Simulation summary

We ran r²SCAN on Hf<sub>4</sub>MnZn<sub>3</sub> in #123 and found that its CIELAB lightness L* is 78, its color coordinate a* is 2, its color parameter b* is 2 and its C* value in CIELAB color space is 2.

When Ge<sub>2</sub>Sn<sub>2</sub>Y<sub>5</sub> in #64 is calculated with r²SCAN, the CIELAB lightness L* is 71, the color coordinate a* is 1, the color parameter b* is 4 and the C* value in CIELAB color space is 4.

We ran r²SCAN on AgLaYZn in #99 and found that its CIELAB lightness L* is 78, its color coordinate a* is 5, its color parameter b* is 0.00 and its C* value in CIELAB color space is 5.

When Cu<sub>2</sub>NTa<sub>4</sub> in #227 is calculated with r²SCAN, the CIELAB lightness L* is 78, the color coordinate a* is 4, the color parameter b* is 6 and the C* value in CIELAB color space is 7.

When Ca3Zn3Al in C2/m is calculated with r²SCAN, the CIELAB lightness L* is 84, the color coordinate a* is 1, the color parameter b* is 5 and the C* value in CIELAB color space is 5.

We ran r²SCAN on inverse Heusler CoFe<sub>2</sub>Ti and found that its CIELAB lightness L* is 80, its color coordinate a* is -4, its color parameter b* is 3 and its C* value in CIELAB color space is 5.

When Co<sub>4</sub>Mg<sub>3</sub>Si<sub>4</sub> in #217 is calculated with r²SCAN, the CIELAB lightness L* is 72, the color coordinate a* is -5, the color parameter b* is -1 and the C* value in CIELAB color space is 5.

We ran r²SCAN on Ti3CP in Cmcm and found that its CIELAB lightness L* is 76, its color coordinate a* is 0.00, its color parameter b* is 6 and its C* value in CIELAB color space is 6.

When AgBa<sub>3</sub>Pd<sub>8</sub> in #160 is calculated with r²SCAN, the CIELAB lightness L* is 75, the color coordinate a* is -4, the color parameter b* is 3 and the C* value in CIELAB color space is 5.

We ran r²SCAN on Ge<sub>4</sub>IrRh<sub>3</sub>Y<sub>2</sub> in #115 and found that its CIELAB lightness L* is 75, its color coordinate a* is 2, its color parameter b* is 5 and its C* value in CIELAB color space is 5.

When Ir3Bi2S2 in C2/m is calculated with r²SCAN, the CIELAB lightness L* is 73, the color coordinate a* is -1, the color parameter b* is -1 and the C* value in CIELAB color space is 2.

We ran r²SCAN on BaAu6Sn4 in P-6 and found that its CIELAB lightness L* is 85, its color coordinate a* is 0.00, its color parameter b* is 6 and its C* value in CIELAB color space is 6.

When CuFeNi<sub>2</sub> in #123 is calculated with r²SCAN, the CIELAB lightness L* is 84, the color coordinate a* is -3, the color parameter b* is 1 and the C* value in CIELAB color space is 3.

We ran r²SCAN on Mg3Pd2AgIn3 in P-62m and found that its CIELAB lightness L* is 82, its color coordinate a* is 4, its color parameter b* is -2 and its C* value in CIELAB color space is 5.

When InMgNi in #62 is calculated with r²SCAN, the CIELAB lightness L* is 77, the color coordinate a* is 5, the color parameter b* is 8 and the C* value in CIELAB color space is 10.

When Mg<sub>5</sub>Pd<sub>2</sub>Y in #71 is calculated with r²SCAN, the CIELAB lightness L* is 88, the color coordinate a* is 1, the color parameter b* is 5 and the C* value in CIELAB color space is 5.

When Al<sub>2</sub>GaTi<sub>5</sub> in #139 is calculated with r²SCAN, the CIELAB lightness L* is 77, the color coordinate a* is 1, the color parameter b* is -2 and the C* value in CIELAB color space is 2.

When La10Al5Br4 in I4/mcm is calculated with r2SCAN+rVV10, the CIELAB lightness L* is 78, the color coordinate a* is -1, the color parameter b* is 2 and the C* value in CIELAB color space is 2.

We ran r²SCAN on ordered Hf<sub>0.5</sub>Ti<sub>0.5</sub>Pt<sub>3</sub> in #123 and found that its CIELAB lightness L* is 82, its color coordinate a* is -3, its color parameter b* is 1 and its C* value in CIELAB color space is 3.

We ran r²SCAN on Au<sub>2</sub>Ca<sub>3</sub> in #127 and found that its CIELAB lightness L* is 87, its color coordinate a* is -2, its color parameter b* is 9 and its C* value in CIELAB color space is 10.

We ran r²SCAN on Ga<sub>2</sub>Mg in #65 and found that its CIELAB lightness L* is 95, its color coordinate a* is -1, its color parameter b* is 1 and its C* value in CIELAB color space is 1.

We ran r²SCAN on AgAu<sub>4</sub>Ga<sub>2</sub> in #12 and found that its CIELAB lightness L* is 87, its color coordinate a* is 0.00, its color parameter b* is 2 and its C* value in CIELAB color space is 2.

We ran r²SCAN on Rh<sub>5</sub>SnY<sub>2</sub>Zn<sub>2</sub> in #127 and found that its CIELAB lightness L* is 78, its color coordinate a* is 1, its color parameter b* is 7 and its C* value in CIELAB color space is 7.

When Bi<sub>2</sub>Hf in #140 is calculated with r2SCAN+rVV10, the CIELAB lightness L* is 81, the color coordinate a* is -1, the color parameter b* is 2 and the C* value in CIELAB color space is 2.

When La<sub>2</sub>Pd<sub>3</sub>PtZn<sub>4</sub> in #115 is calculated with r²SCAN, the CIELAB lightness L* is 79, the color coordinate a* is -3, the color parameter b* is 7 and the C* value in CIELAB color space is 7.

We ran r²SCAN on Ta4NiP in P4/mcc and found that its CIELAB lightness L* is 80, its color coordinate a* is 1, its color parameter b* is 0.00 and its C* value in CIELAB color space is 1.

We ran r2SCAN+rVV10 on ordered HgSe<sub>0.5</sub>S<sub>0.5</sub> in #156 and found that its CIELAB lightness L* is 59, its color coordinate a* is 1, its color parameter b* is -2 and its C* value in CIELAB color space is 2.

When CGa<sub>2</sub>Mo<sub>2</sub> in #194 is calculated with r²SCAN, the CIELAB lightness L* is 78, the color coordinate a* is 0.00, the color parameter b* is 1 and the C* value in CIELAB color space is 2.

When NbTa<sub>2</sub>W in #123 is calculated with r²SCAN, the CIELAB lightness L* is 75, the color coordinate a* is 2, the color parameter b* is -1 and the C* value in CIELAB color space is 2.

We ran r2SCAN+rVV10 on HgLi<sub>3</sub>Sb<sub>4</sub>Sr<sub>2</sub> in #115 and found that its CIELAB lightness L* is 65, its color coordinate a* is 1, its color parameter b* is -10 and its C* value in CIELAB color space is 10.

When AtS<sub>8</sub>Ta<sub>2</sub> in #97 is calculated with r2SCAN+rVV10, the CIELAB lightness L* is 65, the color coordinate a* is -4, the color parameter b* is -4 and the C* value in CIELAB color space is 6.

We ran r²SCAN on B<sub>2</sub>CoIrY in #119 and found that its CIELAB lightness L* is 72, its color coordinate a* is -1, its color parameter b* is 3 and its C* value in CIELAB color space is 4.